Ge-site Sb (site 6 of 6) in SiGe [P1, triclinic] (1 in every 24 substituted) was studied in PBE, where its substitution energy equals 0.91 eV. S-site Se (next to 3 Re) in SnReS4 [P-6m2, hexagonal] (1 in every 16 substituted) was studied in r2SCAN+rVV10 (remark: doubtful: it includes the strain energy of another functional's geometry), where its substitution energy equals 0.13 eV. Within MACE-MPA-0 (machine-learned potential), In-site Pb in CuAu-type InGaP2 (1 in every 8 substituted) is found to have a substitution energy of 1.41 eV. Within PBE, N-site Cl in HfWN2 [P-6m2, hexagonal] (1 in every 18 substituted) is found to have a substitution energy of 5.28 eV. In-site Ti (next to 4 As) in In2GaPAs2 [Imm2, orthorhombic] (1 in every 10 substituted) was studied in MACE-MPA-0 (machine-learned potential), where its substitution energy equals 0.17 eV. Re substituting for Mo in MoRu2Al [Fm-3m] (1 in 8) was studied in PET-OMat-S (machine-learned potential), where its substitution energy equals 0.86 eV. N substituting for S (next to 1 Mo and 2 Ta) in TaMo2ReS8 [Pmm2] (1 in 16) was studied in PET-OMAD-S (machine-learned potential) (remark: doubtful: it includes the strain energy of another functional's geometry), where its substitution energy equals 1.23 eV. Within r2SCAN, Ti-site Ta (site 3 of 3) in ZrTi3O8 [Pm, monoclinic] (1 in every 6 substituted) is found to have a substitution energy of 1.38 eV. Within PBE, Pb at a substitutional site in bcc Mo (1 in every 32 substituted) (remark: doubtful) is found to have a substitution energy of 2.13 eV. Within PET-OMat-S (machine-learned potential), W-site Mn (next to 2 C and 4 N) in Nb2W2CN3 [Pm, monoclinic] (1 in every 6 substituted) is found to have a substitution energy of 0.47 eV. Within r2SCAN, Sn-site Bi in SnSi3C4 [P-43m, cubic] (1 in every 8 substituted) (remark: doubtful) is found to have a substitution energy of 3.17 eV. Within PET-OMAD-S (machine-learned potential), Ta-site W in TaP [P-6m2, hexagonal] (1 in every 18 substituted) is found to have a substitution energy of 1.02 eV. Within optB88-vdW, P substituting for Te in Mo2S2SeTe [P3m1] (1 in 4) (remark: doubtful: it includes the strain energy of another functional's geometry) is found to have a substitution energy of -0.17 eV. Sb substituting for Cd in MgCdCl4 [C2/m] (1 in 6) was studied in MACE-MPA-0+D3(BJ) (machine-learned potential), where its substitution energy equals 1.85 eV. Ti-site Zr (site 3 of 3) in Ti4Nb3Al9 [P4/mmm, tetragonal] (1 in every 8 substituted) was studied in PET-MAD-S 1.6 (machine-learned potential), where its substitution energy equals -0.12 eV. Pb-site As (8-fold site) in shandite (Ni3Pb2S2) (1 in every 8 substituted) was studied in PBEsol, where its substitution energy equals 0.52 eV. Al-site Pb in T2-MgAl2C2 (1 in every 12 substituted) was studied in PBEsol, where its substitution energy equals 5.40 eV. Ta substituting for Zr in HfZrN2 [P4/mmm] (under -0.8% of biaxial strain in the (001) plane, 1 in 8) was studied in revPBE (remark: doubtful: it includes the strain energy of another functional's geometry), where its substitution energy equals 1.63 eV. Al substituting for Ga (site 3 of 3) in InGa3As2Sb2 [P3m1] (under +1.6% of biaxial strain in the (0001) plane, 1 in 12) was studied in LDA (remark: doubtful: it includes the strain energy of another functional's geometry), where its substitution energy equals -0.25 eV. Pb-site Ta in Ba2PbHfO6 [Fm-3m, cubic] (1 in every 4 substituted) was studied in PBE (remark: doubtful: it includes the strain energy of another functional's geometry), where its substitution energy equals -6.43 eV. Within r2SCAN+rVV10, O-site P (site 1 of 3) in thortveitite-type Cd2V2O7 (1 in every 21 substituted) (remark: doubtful: it includes the strain energy of another functional's geometry) is found to have a substitution energy of 6.21 eV. Si substituting for Sn in alpha-Sn [Fd-3m] (1 in 32) was studied in LAK (remark: doubtful: it includes the strain energy of another functional's geometry), where its substitution energy equals 0.61 eV. Within optB88-vdW, Nb-site Mo in YNbSe4 [P2/m, monoclinic] (1 in every 4 substituted) (remark: doubtful: it includes the strain energy of another functional's geometry) is found to have a substitution energy of 1.75 eV. Re-site Cr in Re2B [I4/mcm, tetragonal] (1 in every 16 substituted) was studied in PET-OMat-S (machine-learned potential), where its substitution energy equals -0.64 eV.